crystal, space group, system, functional, remark, result
NbReSi, P-62m, -, AM05, -, density of states within about 0.4 eV of the Fermi level 0.567 states/eV per atom
SiC, Cm, -, PBE, doubtful, density of states within about 0.4 eV of the Fermi level 0.135 states/eV per atom
Ni2B, I4/mcm, "neutral vacancy on the Ni sublattice, 24-atom cell", PBEsol, -, density of states within about 0.4 eV of the Fermi level 0.617 states/eV per atom
3R-AgNiO2, R-3m, "Ge substitutional on Ni, 25% Ge", r²SCAN, -, density of states within about 0.4 eV of the Fermi level 0.295 states/eV per atom; spin polarisation near the Fermi level 96.89 %; net spin moment of the cell 4 μB; largest spin moment on one atom 1.223 μB
Co3Ir6Ag2Cu, Pm, -, PBEsol, -, density of states within about 0.4 eV of the Fermi level 1.150 states/eV per atom; spin polarisation near the Fermi level 0.39 %; largest spin moment on one atom 1.384 μB; energy of mixing from Co9Ag2Cu and Ir9Ag2Cu in the Pm structure 5.551 meV/atom
CrN, I4/mmm, -, PBE, doubtful, density of states within about 0.4 eV of the Fermi level 0.502 states/eV per atom
CuSn5O6, P4mm, "Ga substitutional on Sn (site 3 of 5), 20% Ga", PW91, -, density of states within about 0.4 eV of the Fermi level 0.128 states/eV per atom
Si3Ge2C7, Cm, -, LDA, -, density of states within about 0.4 eV of the Fermi level 0.124 states/eV per atom
WN, P3m1, -, PBEsol, -, density of states within about 0.4 eV of the Fermi level 0.648 states/eV per atom
IrPt, R-3m, "Au substitutional on Pt, 1 in 16", r²SCAN, -, density of states within about 0.4 eV of the Fermi level 1.239 states/eV per atom
Pt3CuAl4, R3, "Cd substitutional on Al (next to 2 Cu and 5 Pt), 25% Cd", revPBE, "doubtful: the average over energy may be far from the value at the Fermi level itself, and can even change the other way", density of states within about 0.4 eV of the Fermi level 0.239 states/eV per atom
KIn3, Fm-3m, -, PW91, doubtful, density of states within about 0.4 eV of the Fermi level 0.317 states/eV per atom
Nb2C, Pnma, -, PBEsol, -, density of states within about 0.4 eV of the Fermi level 0.446 states/eV per atom
alpha-ThSi2-type LaSi2, I41/amd, -, PBEsol, -, density of states within about 0.4 eV of the Fermi level 0.495 states/eV per atom
TiTaC2, R-3m, "neutral vacancy on the Ti sublattice, 28-atom cell", PBEsol, -, density of states within about 0.4 eV of the Fermi level 0.246 states/eV per atom
Ni5Cu, Cm, -, PBE, -, density of states within about 0.4 eV of the Fermi level 1.505 states/eV per atom; spin polarisation near the Fermi level -64.09 %; largest spin moment on one atom 0.595 μB
Ti3Co2NiSi3, Amm2, -, LDA, -, density of states within about 0.4 eV of the Fermi level 0.724 states/eV per atom
Si5C, Imm2, "neutral vacancy on the Si sublattice (next to 1 C), 30-atom cell", PBEsol, -, density of states within about 0.4 eV of the Fermi level 0.182 states/eV per atom
Li2MgAg4Cd, R-3m, "In substituting for Cd, 1 in 4", r²SCAN, -, density of states within about 0.4 eV of the Fermi level 0.285 states/eV per atom
D023 ZrAl3, I4/mmm, "W substituting for Zr, 12.5% W", PBE, -, density of states within about 0.4 eV of the Fermi level 0.307 states/eV per atom
ordered Hf0.5Zr1.5Au3In3, I-42m, "Sn substitutional on In (next to 4 Au, 2 Hf, 4 In and 2 Zr), 16.7% Sn", r²SCAN, -, density of states within about 0.4 eV of the Fermi level 0.526 states/eV per atom
InAl2N2P, P3m1, "neutral N vacancy (next to 3 Al and 1 In), 24-atom cell", LDA, -, density of states within about 0.4 eV of the Fermi level 0.168 states/eV per atom
C15 HfZn2, Fd-3m, -, PBEsol, doubtful, density of states within about 0.4 eV of the Fermi level 0.896 states/eV per atom
orthorhombic Ag3Sn, -, "neutral Sn-on-Ag antisite (site 1 of 2), 32-atom cell", PBEsol, -, density of states within about 0.4 eV of the Fermi level 0.302 states/eV per atom